crystal	symmetry	system	functional	result
Cd₂AgZn	P4mm	using the Au₂AgZn cell parameters	DFT (r2SCAN)	density of electronic states g(E) within roughly 0.2 eV on either side of the Fermi level 0.215 states/eV per atom; isotropically averaged Drude plasma energy 8.587 eV; in-plane Drude plasma frequency 8.578 eV; Drude ħω_p (c-axis component) 8.605 eV; ρ × λ (directional average) 10.69 10⁻¹⁶ Ω m²; ρ0λ within the basal plane 10.68 10⁻¹⁶ Ω m²
CdHgSe₂	R3m	-	DFT-LDA	density of electronic states g(E) within roughly 0.2 eV on either side of the Fermi level 0.265 states/eV per atom; average Fermi velocity 1.922 10⁵ m/s